Within r²SCAN+rVV10, the reaction Al* + 3 F* + SiBr4(g) → Al vacancy + AlF2Br(g) + SiFBr3(g) at a top Al atom (originally bonded to 5 F) on five-coordinate site of α-AlF3(01-12) (1.92 nm^2 surface supercell) (remark: this method missed its lab check on which materials etch) is found to have an overall reaction energy per atom removed of 5.36 eV. The reaction Zr* + 4 F* + C2H6(g) → ZrF3(C2H5)(g) + HF(g) at the added Zr atom (originally bonded to 6 F) on β-ZrF4(100) bearing one additional ZrF4 unit (1.54 nm^2 surface supercell) was studied in RPBE//r²SCAN+rVV10 (remark: r2SCAN+rVV10 missed its lab check on which materials etch), where its overall reaction energy per atom removed equals 2.22 eV. Within RPBE//r²SCAN+rVV10, the etch reaction CoO(s) + 2 HCOOH(g) → Co(HCOO)2(g) + H2O(g) of bulk CoO in Fm-3m (remark: only r2SCAN+rVV10 has a lab check's verdict; its electronic state is in doubt) is found to have an overall reaction energy per atom removed of 0.24 eV. Within rev-vdW-DF2//r²SCAN+rVV10, the etch reaction ZrO2(s) + 4 HCOOH(g) → Zr(HCOO)4(g) + 2 H2O(g) of bulk ZrO2 in P21/c (remark: only r2SCAN+rVV10 has a lab check's verdict) is found to have an overall reaction energy per atom removed of 0.65 eV. Within ωB97M-V//r²SCAN+rVV10, the etch reaction TiO2(s) + 4 Hacac(g) → Ti(acac)4(g) + 2 H2O(g) of crystalline TiO2 in P42/mnm (remark: only r2SCAN+rVV10 has a lab check's verdict) is found to have an overall reaction energy per atom removed of 0.75 eV. Within r²SCAN+rVV10, the reaction Ga* + 3 F* + 3 Al(CH3)3(g) → Ga(CH3)3(g) + 3 AlF(CH3)2(g) at the added Ga atom (originally bonded to 6 F) on GaF3(01-12) with one added GaF3 unit (2.01 nm² cell) (remark: this method missed its lab check on which materials etch) is found to have an overall reaction energy per atom removed of -0.48 eV. Within HSE06-D3(BJ)//r²SCAN+rVV10, the reaction Hf* + 4 Cl* + 3 C2H6(g) → Hf vacancy + HfCl(C2H5)3(g) + 3 HCl(g) at a top Hf atom (originally bonded to 4 O and 3 Cl) on chlorinated monoclinic HfO2(-111), with 9.2 Cl per nm² (1.31 nm² cell) (remark: r2SCAN+rVV10 missed its lab check on which materials etch; includes the strain of a crowded layer; may include a rearrangement of the surface) is found to have an overall reaction energy per atom removed of 8.61 eV. The reaction Ni* + 2 Cl* + NH3(g) → Ni vacancy + NiCl(NH2)(g) + HCl(g) at a top Ni atom (originally bonded to 5 Cl) on NiCl2(10-14) (1.44 nm² cell) was studied in r²SCAN+rVV10 (remark: this method missed its lab check on which materials etch), where its overall reaction energy per atom removed equals 4.38 eV. Within HSE06-D3(BJ)//r²SCAN+rVV10, the etch reaction InF3(s) + 3 HCOOH(g) → In(HCOO)3(g) + 3 HF(g) of crystalline InF3 in R-3c (remark: only r2SCAN+rVV10 has a lab check's verdict) is found to have an overall reaction energy per atom removed of 1.94 eV. The etch reaction YF3(s) + 3 H2(g) → YH3(g) + 3 HF(g) of crystalline YF3 in Pnma was studied in RPBE//r²SCAN+rVV10 (remark: only r2SCAN+rVV10 has a lab check's verdict), where its overall reaction energy per atom removed equals 9.73 eV. Within ωB97M-V//r²SCAN+rVV10, the reaction Al* + 3 HCl(g) + PMe3(g) → Al vacancy holding 3 H + AlCl3(PMe3)(g) at a top Al atom (originally bonded to 3 O) on bare α-Al2O3(0001) (1.37 nm² cell) (remark: not checked against measurements) is found to have an overall reaction energy per atom removed of -2.80 eV. The reaction Zn* + 2 Cl* + TMEDA(g) → Zn vacancy + ZnCl2(TMEDA)(g) (TMEDA = tetramethylethylenediamine) at a top Zn atom (originally bonded to 4 Cl) on δ-phase ZnCl2(100) (1.82 nm^2 surface supercell) was studied in rev-vdW-DF2//r²SCAN+rVV10 (remark: not checked against measurements), where its overall reaction energy per atom removed equals 0.54 eV. The etch reaction SrF2(s) + CH4(g) → SrF(CH3)(g) + HF(g) of crystalline SrF2 in Fm-3m was studied in rev-vdW-DF2//r²SCAN+rVV10 (remark: only r2SCAN+rVV10 has a lab check's verdict), where its overall reaction energy per atom removed equals 6.90 eV. Within RPBE//r²SCAN+rVV10, the etch reaction HfF4(s) + 2 CH4(g) → HfF2(CH3)2(g) + 2 HF(g) of crystalline HfF4 in C2/c (remark: only r2SCAN+rVV10 has a lab check's verdict) is found to have an overall reaction energy per atom removed of 5.03 eV. Within r²SCAN+rVV10, the etch reaction MgCl2(s) + DME(g) → MgCl2(DME)(g) (DME = 1,2-dimethoxyethane) of crystalline MgCl2 in R-3m is found to have an overall reaction energy per atom removed of 0.80 eV. Within rev-vdW-DF2//r²SCAN+rVV10, the reaction Ir* + 3 HCOOH(g) → Ir(HCOO)3(g) + 1.5 H2(g) at the added Ir atom (originally bonded to 3 Ir) on Ir(111) slab with an adatom (1.59 nm^2 surface supercell) (remark: not checked against measurements; its electronic state is in doubt) is found to have an overall reaction energy per atom removed of 1.06 eV. The reaction Co* + 2 Cl* + 2 Hacac(g) → Co vacancy + Co(acac)2(g) + 2 HCl(g) at a top Co atom (originally bonded to 5 Cl) on CoCl2(10-14) surface (1.49 nm^2 surface supercell) was studied in r²SCAN+rVV10 (remark: this method missed its lab check on which materials etch; another spin state is close in energy), where its overall reaction energy per atom removed equals 2.27 eV. Within rev-vdW-DF2//r²SCAN+rVV10, the reaction Mg* + 2 F* + 2 HCOOH(g) → Mg vacancy + Mg(HCOO)2(g) + 2 HF(g) at a top Mg atom (originally bonded to 5 F) on MgF2(110) surface (1.58 nm^2 surface supercell) (remark: r2SCAN+rVV10 missed its lab check on which materials etch) is found to have an overall reaction energy per atom removed of 4.70 eV. Within r²SCAN+rVV10, the reaction Ga* + 3 F* + 2 Hacac(g) → Ga vacancy + GaF(acac)2(g) + 2 HF(g) at a top Ga atom (originally bonded to 3 F and 2 O) on fluorine-passivated β-Ga2O3(010) with 11.6 fluorine atoms per nm² (1.37 nm^2 surface supercell) (remark: this method missed its lab check on which materials etch; the surface is metastable, as it has a lower form) is found to have an overall reaction energy per atom removed of 3.84 eV. The etch reaction Ru(s) + Hhfac(g) → Ru(hfac)(g) + 0.5 H2(g) of bulk Ru in P63/mmc was studied in r²SCAN+rVV10 (remark: another spin state is close in energy), where its overall reaction energy per atom removed equals 4.85 eV. The reaction Zn* + 2 HCl(g) + 2 pyridine(g) → Zn vacancy holding 2 H + ZnCl2(py)2(g) (py = pyridine) at a top Zn atom (originally bonded to 3 O) on bare wurtzite ZnO(10-10) (1.34 nm² cell) was studied in RPBE//r²SCAN+rVV10 (remark: not checked against measurements), where its overall reaction energy per atom removed equals -2.80 eV. Within RPBE//r²SCAN+rVV10, the reaction Hf* + 4 F* + Ga(NMe2)3(g) → Hf vacancy + HfF3(NMe2)(g) + GaF(NMe2)2(g) at a top Hf atom (originally bonded to 6 F) on amorphous HfF4 (1.39 nm^2 surface supercell) (remark: r2SCAN+rVV10 missed its lab check on which materials etch; one site of one small amorphous model) is found to have an overall reaction energy per atom removed of 0.97 eV. Within HSE06-D3(BJ)//r²SCAN+rVV10, the reaction Sn* + 4 F* + H2(g) → Sn vacancy + SnHF3(g) + HF(g) at a top Sn atom (originally bonded to 5 O and 1 F) on fluorine-terminated rutile SnO2(110) at 9.3 F nm⁻² (1.29 nm^2 surface supercell) (remark: r2SCAN+rVV10 missed its lab check on which materials etch; sensitive to the slab's thickness) is found to have an overall reaction energy per atom removed of 5.67 eV. The etch reaction 1/2 Cr2O3(s) + 3 Hhfac(g) → Cr(hfac)3(g) + 1.5 H2O(g) of bulk Cr2O3 in R-3c was studied in rev-vdW-DF2//r²SCAN+rVV10 (remark: only r2SCAN+rVV10 has a lab check's verdict), where its overall reaction energy per atom removed equals -0.66 eV.